DFT results

MnFeSi2 (100) (P21, No. 4)
functional: r2SCAN meta-GGA
surface formation energy: 1.94 J m⁻²

Ta3Ge (I-4), (110) surface
functional: r2SCAN meta-GGA
surface formation energy: 2.20 J m⁻²

Al2O3 (R-3), (21-31) surface
functional: r2SCAN meta-GGA
surface formation energy: 1.49 J m⁻²
lab value: Al2O3 (phase not stated): mean surface energy = 0.905 J/m² (face)

PrMn2Si2 (I4/mmm), (105) surface
functional: r2SCAN meta-GGA
surface formation energy: 1.44 J m⁻²

Hf2Ga (I4/mcm), (312) surface
functional: r2SCAN meta-GGA
surface formation energy: 2.02 J m⁻²

L10 FeNi (100)
functional: r2SCAN meta-GGA
surface formation energy: 2.57 J m⁻²

AgIn2AsSe2 (010) (Cm, No. 8)
functional: r2SCAN+rVV10
surface formation energy: 0.53 J m⁻²

Ta5NiRu6 (123) (Immm, No. 71), ISPIN = 1
functional: r2SCAN meta-GGA
surface formation energy: 2.40 J m⁻²

Se2I2 (311) (Aea2, No. 41)
functional: r2SCAN+rVV10
surface formation energy: 0.21 J m⁻²

Ti6PdIn (211) (Pm-3, No. 200)
functional: r2SCAN meta-GGA
surface formation energy: 1.87 J m⁻²

TiTaSi (133) (Fddd, No. 70)
functional: r2SCAN meta-GGA
surface formation energy: 2.51 J m⁻²

B20-type MnGe (110)
functional: r2SCAN meta-GGA
surface formation energy: 0.87 J m⁻²

ZnGaAlO4 (121) (Imma, No. 74)
functional: r2SCAN+rVV10
remark: may be polar
surface formation energy: 1.96 J m⁻²

Zr2MnFe3 (R-3m), (10-14) surface
functional: r2SCAN meta-GGA
surface formation energy: 2.35 J m⁻²

ordered Mg0.25Zn0.75O (10-1) (Cm, No. 8)
functional: r2SCAN meta-GGA
surface formation energy: 1.22 J m⁻²

Zn2GeSiP4 (211) (I-4, No. 82)
functional: r2SCAN+rVV10
surface formation energy: 1.18 J m⁻²

ZnInAsTe (01-12) (R3m, No. 160)
functional: r2SCAN+rVV10
remark: may be polar
surface formation energy: 0.76 J m⁻²

NaBH4 (212) (Pnma, No. 62)
functional: r2SCAN meta-GGA
surface formation energy: 0.22 J m⁻²

CaCu3Ni4O12 (301) (Im-3, No. 204)
functional: r2SCAN meta-GGA
surface formation energy: 1.50 J m⁻²

GdZnGaGe2 (P3m1), (10-12) surface
functional: DFT (PBEsol)
surface formation energy: 0.87 J m⁻²

Ag2InGaTe4 (101) (I-4, No. 82)
functional: r2SCAN+rVV10
surface formation energy: 0.42 J m⁻²

AgHg2GaSe4 (I-42m), (101) surface
functional: r2SCAN meta-GGA
remark: perhaps lowered by a distortion
surface formation energy: 0.23 J m⁻²

BaSr2O3 (10-13) (P-3m1, No. 164)
functional: r2SCAN meta-GGA
surface formation energy: 0.65 J m⁻²

BeFeTe2 (100) (P-4m2, No. 115)
functional: r2SCAN+rVV10
surface formation energy: 0.53 J m⁻²